Formula & System & Method & Remark & Result \\
\hline
clean α-Al$_{2}$O$_{3}$(0001) surface & Cl atom (in Cl5Si2; bonded to Si, and to Al of the surface; Cl-Si 2.20 Å, Cl-surface Al 2.51 Å; one of 2 alike) of reacted Si2Cl6 (split into Cl5Si2 (on Al and O) and Cl (on Al)), adsorption density 0.73 nm⁻² & r2SCAN on r2SCAN+rVV10 geometries & other products may be lower & Bader charge of Cl (ground state) -0.76 e; Bader charge of Cl (with the core hole, counting its charge) -0.05 e; adsorbate's gain of Bader electrons with the core hole (which overstates the charge transfer) 0.13; range of the initial-state Cl 2p3/2 shifts over the like atoms (highest less lowest) 0.20 eV \\
α-cristobalite SiO$_{2}$(101) surface with 4.9 single silanol groups per nm² & Cl atom (bonded to Sn; 1.4 Å above the adsorbate-free surface's top heavy atom; one of 3 alike) of intact adsorbed SnCl4, adsorption density 0.61 nm⁻² & r2SCAN on r2SCAN+rVV10 geometries & - & Bader charge of Cl (ground state) -0.54 e; Bader charge of Cl (with the core hole, counting its charge) 0.11 e; adsorbate's gain of Bader electrons with the core hole (which overstates the charge transfer) 0.09; range of the initial-state Cl 2p3/2 shifts over the like atoms (highest less lowest) 0.21 eV \\
amorphous Si$_{3}$N$_{4}$ bearing 4.3 NH$_{2}$ groups and 4.3 NH groups per square nanometer & Cl atom (bonded to Cl; accepting an H bond from N) of intact adsorbed Cl2, adsorption density 0.86 nm⁻² & r2SCAN on r2SCAN+rVV10 geometries & one small patch, and a learned potential made the glass; the surface is metastable, as it has a lower form & Bader charge of Cl (ground state) -0.39 e \\
4H-SiC(0001) slab with one H atom bonded to each top-layer Si atom & Cl atom (in ClMoO2; bonded to Mo) of the adsorbed product of the step Si-H* + MoO2Cl2 → Si-MoO2Cl* + HCl, adsorption density 1.02 nm⁻² & r2SCAN on r2SCAN+rVV10 geometries & the product may have lower forms & Bader charge of Cl (ground state) -0.50 e; Bader charge of Cl (with the core hole, counting its charge) 0.12 e; adsorbate's gain of Bader electrons with the core hole (which overstates the charge transfer) 0.35 \\